oxygen-doped wurtzite Al<sub>0.75</sub>Sc<sub>0.25</sub>N (6.25% of the anion sites) with 2.08% compensating cation vacancies, (0001)-oriented film at +2% epitaxial strain, biaxial, one Al<sub>35</sub>Sc<sub>12</sub>N<sub>45</sub>O<sub>3</sub> special quasirandom structure, uniform switching through the hexagonal layered (h-BN-type) phase by r²SCAN (remark: the same calculation in r2SCAN+rVV10 missed its lab check; real films switch at far lower fields) → intrinsic switching field from the maximum slope of the energy path, forward 20.2 MV/cm, E<sub>c</sub>,int from the path's maximum slope, backward direction 18.4 MV/cm
beta-Si<sub>3</sub>N<sub>4</sub>, P<sub>Si</sub>-Ge<sub>Si</sub>, most stable geometry for each charge state by r²SCAN (remark: not checked against measurements) → lowest diagonal component of the elastic dipole tensor in its principal axes, for charge state +1 and a Fermi level at the valence band edge (positive if it swells the crystal) 0.4 eV, median eigenvalue of P<sub>ij</sub> for q = +1 and E<sub>F</sub> = E<sub>v</sub> (positive = lattice expansion) 1.5 eV, elastic dipole tensor, max. principal value (q = +1, E<sub>F</sub> at VBM, > 0 for expansion) 3.1 eV
GaSb (#216), interstitial O at the Sb core of the 90° Shockley partial, Burgers vector 1/6⟨112⟩, line along ⟨110⟩, glide plane (111), core structure: glide set, with the double-period reconstruction, one defect per 17.3 Å of line by HSE06 on r²SCAN geometries (remark: the same calculation in r2SCAN missed its lab check in Si; an electronic state is unsure) → segregation energy to the dislocation for charge state 0, sign chosen so that positive means attraction 0.72 eV
otherwise H-covered Si0.75Ge0.25(001)-2×1, band of the rock of SiH3 bonded to Si (mixed with the motion of the slab's own bonds; 4 modes per cell) at the reacting site after the step Si2H6(g) → SiH3* + SiH3* (at the two atoms of one dimer (bare Si and bare Si)), 2.4 nm² cell by rev-vdW-DF2 (remark: the product may have lower forms) → intensity-weighted harmonic frequency ΣI_iω_i/ΣI_i 502 cm⁻¹
Ga+Gd co-substituted rocksalt AlN (cation-site fractions: 16.7% Ga, 16.7% Gd), stress-free, Al<sub>32</sub>Ga<sub>8</sub>Gd<sub>8</sub>N<sub>48</sub> SQS supercell, one configuration by GGA-PBEsol (remark: not checked against measurements) → lattice parameter a 4.282 Å
low quartz (SiO<sub>2</sub>), Ir<sub>Si</sub> defect, q = -2, S = 1/2, approximately C1 symmetry by PBEsol on HSE06 geometries → net unpaired spin on all iridium atoms combined 0.74 electrons, net unpaired spin on all oxygen atoms combined 0.25 electrons, net unpaired spin on all silicon atoms combined 0.01 electrons
isolated Ti adatom at the B-type step (triangular microfacet) on Ir(111) by transition-state theory on r²SCAN+rVV10 (remark: this method missed its lab check on barriers; the program warned about an electronic state) → per-path rate constant for interlayer hopping down the step at 25 °C 7.8 s⁻¹, per-path rate constant for interlayer hopping down the step at 100 °C 1700 s⁻¹, per-path rate constant for interlayer hopping down the step at 250 °C 770000 s⁻¹, per-path rate constant for interlayer hopping down the step at 400 °C 2.3e+07 s⁻¹
B1 PbSe, C<sub>i</sub> defect by DD-RSH-CAM (remark: a lower state may be missing; a charge may not be stable; a further charge may be stable; this method missed its lab check) → highest thermodynamically stable charge state 2 e, lowest stable charge state -2 e
a 3-atom Re cluster on bare TaC(100), lowest flat-lying form by r²SCAN+rVV10 → smallest Re-Re separation within the cluster 2.45 Å, distance to the nearest surface C atom 1.89 Å, Bader charge transfer from the cluster to the support (positive when the cluster loses electrons) -0.56 e, total Hirshfeld spin moment of the cluster 0.0 Bohr magnetons, cluster adhesion energy referenced to the unrelaxed gas-phase cluster in its supported shape (positive means bound) 11.84 eV
amorphous InGaO_x (In/Ga = 1/2), metal with a share of the trapped electrons at an O vacancy holding one H (charge -1; with two electrons trapped on metals) by r²SCAN (remark: such values missed their lab check, which had only other elements; a learned potential made the glass; some sites may ionize in a larger cell; some sites aren't minima in HSE06; some sites include a lasting rearrangement of the glass; most sites are probably less stable than at charge +1) → mean absolute ¹¹⁵In NQCC (C_Q) for the 6 sites with 5 O in the first coordination shell 249 MHz
ZrCp(NMe2)3 adsorbed on bare wurtzite ZnO(10-10), coverage 0.54 per nm², intact by ωB97M-V//r²SCAN+rVV10 (remark: not checked against measurements; partly dissociated, with a bond stretched by over 18%) → adsorption energy E<sub>ads</sub> (negative = exothermic) -3.31 eV
Cu(P(CH3)3)(acac) adsorbed on Al-terminated θ-CuAl2(001) precovered with 8.2 O per nm², 1.83 nm² cell, acac: acetylacetonate by rev-vdW-DF2 (remark: the surface itself rearranges; the layer rearranges into a lower form than its reference; it may split as it lands; the search may have missed a lower arrangement of the layer) → minimum adsorbate–surface Cu–Al distance 2.38 Å, shortest bond from adsorbate Cu to surface Cu 2.63 Å, minimum adsorbate–surface O–Al distance 1.79 Å, minimum adsorbate–surface C–Al distance 2.06 Å, maximum C–C bond distance in the adsorbate 1.54 Å, longest Cu–O bond in the adsorbed species 2.15 Å
amorphous InGaO_x (In/Ga = 1/1), O atom (bonded to 1 In and 2 Ga; to 2 In and 2 Ga without the defect; 3.15 Å from the defect) at interstitial H (charge +1; as a hydroxyl; nearest metals Ga at 2.3 Å, Ga at 2.5 Å, In at 2.7 Å, In at 2.8 Å and Ga at 3.3 Å) by LAK on r²SCAN geometries (remark: such values missed their lab check; a learned potential made the glass; includes a lasting rearrangement of the glass) → ¹⁷O quadrupole coupling constant (C_Q) -4.82 MHz
aqueous cleavage of the Sn-O bond of Sn(CH3)2(OH)-OSn(OH)2CH3 (a cluster model of a tin-oxo resist) by F⁻, plus 3 explicit H2O, etchant conc. 1 M, route beginning with attachment of the incoming group to the metal by ωB97M-V/SMD//B3LYP-D4 (remark: this method missed its lab check; rough, as its top isn't a saddle; the metal has fewer neighbors than in many solids, so may react far more easily than its film; the metal may hold too few waters; ωB97M-V's barriers on metals are below measured ones; forms with a further bridge, which can be much lower, were left out) → gas-phase electronic contribution to the activation free energy at 25 °C 34.0 kJ/mol, solvation contribution to the Gibbs free energy of activation (implicit solvent, 25 °C) 4.4 kJ/mol, ZPE correction to the activation free energy at 25 °C -8.4 kJ/mol, finite-temperature enthalpy correction to the Gibbs free energy barrier (without ZPVE) at 25 °C 2.3 kJ/mol, contribution of the entropy of activation to ΔG‡ at 25 °C (−TΔS‡) -6.0 kJ/mol
AlN:Li,P (8.33 and 8.33 cat%, respectively), layered hexagonal structure with the layers fixed flat, stress-free, Al<sub>40</sub>Li<sub>4</sub>P<sub>4</sub>N<sub>48</sub> SQS supercell, one configuration by r²SCAN+rVV10 (remark: the same calculation in HSE06 missed its lab check) → calculated bandgap (counting any defect levels) 2.27 eV
solid Cr(C10H9)2 (C10H9 has SMILES Cc1ccc2cccc[c-]12), P21/c molecular crystal with 4 formula units in the primitive unit cell by PBE0-D4//rev-vdW-DF2 (remark: the same calculation in rev-vdW-DF2 missed its lab check on differences between like compounds) → ΔE<sub>sub</sub> (static, no vibrations) 115.2 kJ/mol, heat of sublimation at 298 K (approximated as static energy − 2RT) 110.2 kJ/mol, van der Waals (D4) contribution to the static-lattice sublimation energy 124.1 kJ/mol
HfO<sub>2</sub>(001) (monoclinic, fluorinated, bridging F: 7.6 nm⁻²), B atom (bonded to 3 F, and to O of the surface) of intact adsorbed BF3, adsorbate coverage of 0.95 per nm² by PBEsol ΔSCF on r²SCAN+rVV10 geometries (remark: its lab check passed, but had no case like this; one of several forms of this termination; the surface is metastable, as it has a lower form) → BE(B 1s) relative to E<sub>vac</sub> of the surface prior to adsorption (single-line experimental calibration) 200.05 eV
ferroelectric HfO<sub>2</sub> (space group Pca2_1) with lanthanum on 12.5% of the cation sites filling contiguous a-normal cation layers in succession and compensated by vacancies on 3.12% of the oxygen sites, Hf<sub>28</sub>La<sub>4</sub>O<sub>62</sub> cell at its equilibrium lattice parameters by r²SCAN+rVV10 → volumetric mass density 9.842 g/cm³, effective polar phonon frequency 280 cm⁻¹
RuO<sub>2</sub> (#136), rutile-type structure, shear on (010) along [001], other stresses relaxed by GGA-PBEsol (remark: past the peak, where the crystal may have given way; past the first instability in r2SCAN) → Cauchy shear stress at 26.7% shear strain 24.8 GPa
amorphous form of Ga<sub>2</sub>O<sub>3</sub>, O atom (of those within 4 Å) whose 1s level changes most at an O vacancy holding one H (charge -1; with two electrons trapped on metals) by r²SCAN (remark: such values missed their lab check; a learned potential made the glass; some sites aren't minima in HSE06; some sites include a lasting rearrangement of the glass) → mean abs(C_Q) of ¹⁷O over 27 sites 5.10 MHz, unsigned ¹⁷O QCC (C_Q), min. over 27 sites 2.84 MHz, maximum magnitude of the ¹⁷O quadrupolar coupling constant C_Q over 27 sites 7.38 MHz, 1σ spread in the magnitude of C_Q(¹⁷O) across 27 sites 0.98 MHz, mean magnitude of the nuclear quadrupole coupling constant C_Q of ¹⁷O over the 4 sites bonded to 2 Ga 5.09 MHz, mean magnitude of the nuclear quadrupole coupling constant C_Q of ¹⁷O over the 22 sites bonded to 3 Ga 5.20 MHz
H-saturated Si(100)-2×1 (two H per dimer, one on each Si), reaction Si-H* + BCl3 → Si-Cl* + BHCl2 (ligand's swap with surface hydrogen), computational cell spanning 1.18 nm^2 by transition-state theory on r²SCAN+rVV10 (remark: not checked against measurements) → log10 of the pseudo-first-order rate constant (s⁻¹) for reaction of a free site with the gas at 1 Torr and 100 °C -4.9, log10 of the pseudo-first-order rate constant (s⁻¹) for reaction of a free site with the gas at 1 Torr and 200 °C -3.6, log10 of the pseudo-first-order rate constant (s⁻¹) for reaction of a free site with the gas at 1 Torr and 300 °C -2.7, log10 of the pseudo-first-order rate constant (s⁻¹) for reaction of a free site with the gas at 1 Torr and 400 °C -2.1, log10(k<sub>f</sub>/s⁻¹) at 100 °C starting from the adsorbed pre-reaction complex 2.7, log10(k<sub>f</sub>/s⁻¹) at 200 °C starting from the adsorbed pre-reaction complex 4.6
amorphous InZnO_x (In/Zn = 2/1), O atom (bonded to 1 In and 2 Zn at 1.92 to 2.08 Å), melt-quench model no. 4, without defects by r²SCAN with semicore states (remark: such values missed their lab check; a learned potential made the glass) → ¹⁷O quadrupole coupling constant (C_Q) 4.16 MHz
amorphous InGaZnO_x (In/Ga/Zn molar ratio 1/3/6), Zn atom (bonded to 4 O; 3.66 Å from the defect) at an O vacancy holding two H (charge 0; as two H on metals; the missing O was bonded to 2 Ga and 1 Zn; nearest metals Ga at 1.8 Å, Ga at 1.9 Å, Zn at 2.5 Å, Ga at 2.6 Å and Zn at 3.2 Å) by r²SCAN (remark: such values missed their lab check; a learned potential made the glass) → zinc-67 quadrupolar coupling C_Q 12.7 MHz, electric field gradient asymmetry parameter 0.85
amorphous InGaZnO4 with 6.9 OH per nm², Hf atom (in C6H17HfN2O; bonded to O and 2 N, and to 3 O of the surface) of the adsorbed product of the step O-Hf(NEtMe)3* + H2O → O-Hf(NEtMe)2(OH)* + HNEtMe (earlier: Hf(NEtMe)4 binds at O-H and loses NEtMe as HNEtMe), coverage 0.86 per nm² by PBEsol ΔSCF on r²SCAN+rVV10 geometries (remark: its lab check passed, but had no case like this; one small patch, and a learned potential made the glass; the surface is metastable, as it has a lower form; its calibration, in a metal, may not carry over; the product may have lower forms; less sure for a transition metal in a compound) → BE(Hf 4f7/2) relative to E<sub>vac</sub> of the surface prior to adsorption (single-line experimental calibration) 20.10 eV
amorphous InZnO_x (In/Zn = 1/3), In atom (bonded to 5 O; 2.40 Å from the defect) at an O vacancy (charge +2; the missing O was bonded to 3 In and 1 Zn; nearest metals In at 2.0 Å, Zn at 2.3 Å, In at 2.4 Å, In at 2.7 Å and In at 3.5 Å) by r²SCAN (remark: not checked against measurements; a learned potential made the glass; includes a lasting rearrangement of the glass; without the cell's charged background, about 0.2 eV higher per unit of positive charge; with the core hole its sign may differ) → initial-state indium 1s core-electron binding energy minus its mean value in the film without defects 0.17 eV, In 1s BE shift (initial state only, same atom, defective minus pristine) 0.10 eV
dissociation of adsorbed Ni(CH<sub>2</sub>CHCH<sub>2</sub>) into Ni(CH<sub>2</sub>CHCH)* and H* on Al-terminated Ni<sub>2</sub>Al<sub>3</sub>(10-11) by rev-vdW-DF2 (remark: this method missed its lab check) → reaction barrier measured from the adsorbed reactant 1.01 eV
perovskite BaZrO3 with 4 Sn for Zr in 8 formula units, one quasi-random cell, stress-free by GGA-PBEsol (remark: not checked against measurements) → E<sub>form</sub> from 0.5 perovskite-type BaZrO<sub>3</sub> and 0.5 perovskite-type BaSnO<sub>3</sub> -78.5 meV per formula unit
otherwise bare β2(2×4)-reconstructed InAs(001) surface, reaction CH3* + H* → CH4(g) (recombinative desorption) at a threefold atom at the trench's edge and the dimer atom that it bears (In-CH3 and As-H), 2.96 nm² simulation cell by RPBE//r²SCAN+rVV10 (remark: not checked against measurements) → ΔE<sub>rxn</sub> (separated products) -0.79 eV, energy change of reaction up to the adsorbed products -0.66 eV, E<sub>des</sub> (product) -0.13 eV
amorphous InGaZnO_x (In/Ga/Zn molar ratio 3/2/1), O atom (neighbours Zn at 1.95 Å (which has 5 O), In at 2.15 Å (5 O), In at 2.17 Å (5 O), In at 2.22 Å (6 O)), pristine structure from quench run 8, 1 eV line broadening, absolute energy scale set by the measured peak of ZnO by r²SCAN with half a core hole (remark: such values missed their lab check; a learned potential made the glass) → O K-edge onset energy (σ = 0.25 Mb) 531.98 eV, center of mass of the O K-edge XAS spectrum between 528 and 548 eV 538.50 eV, 1st peak energy in O K-XANES (of 3 peaks) 534.1 eV, O K-edge absorption peak energy (2nd of 3 peaks) 536.9 eV, hν at O K-edge XAS peak 3 of 3 539.0 eV
Rh(CH<sub>2</sub>CHCH<sub>2</sub>)(CO)<sub>2</sub>* → Rh(CH<sub>2</sub>CHCH)(CO)<sub>2</sub>* + H* on Rh(111) already carrying 7.9 × 10¹⁴ O adatoms/cm², periodic surface cell of 1.01 square nanometres by harmonic transition-state theory on optB88-vdW//rev-vdW-DF2 (remark: the same calculation in rev-vdW-DF2 missed its lab check on clean surfaces' barriers; the layer rearranges into a higher form than its reference, and a lower one may exist; the barrier may be too high, as the path starts above the reactants' lowest state; the search may have missed a lower arrangement of the layer; may be too fast, as any rise to the separated fragments isn't counted) → log10(k<sub>f</sub>/s⁻¹) at 200 °C -3.2, log10(k<sub>f</sub>/s⁻¹) at 300 °C -0.3, log10(k<sub>f</sub>/s⁻¹) at 400 °C 1.7
interstitial H in amorphous In-Ta oxide (In:Ta = 5:1), mean over sites by DD-PBE0 (remark: a learned potential made the glass; not checked against measurements) → lowest single-hop barrier for proton transfer to another O, charge +1 0.60 eV
Al(CH<sub>3</sub>)<sub>3</sub>Cl/Ni(111) by RPBE//rev-vdW-DF2 (remark: the same calculation in rev-vdW-DF2 missed its lab check; a bond is so stretched that an adsorbate may be little more than its pieces) → E<sub>f</sub> (vs. Al(s), CH<sub>4</sub>(g), HCl(g), H<sub>2</sub>(g)) 1.28 eV